DFT results

- amorphous InGaZnO4 of low density (4.75 g/cm³), O atom (bonded to 2 In and 1 Ga; 3.85 Å from the defect) at an O vacancy holding one H (charge +1; as H on metal; the missing O was bonded to 2 Ga and 1 Zn; nearest metals Zn at 2.0 Å, Ga at 2.5 Å, Ga at 3.3 Å, In at 3.6 Å and In at 3.7 Å): HSE06 on r2SCAN geometries (remark: such values missed their lab check; a learned potential made the glass; includes a lasting rearrangement of the glass) C_Q (e²qQ/h) of ¹⁷O 4.79 MHz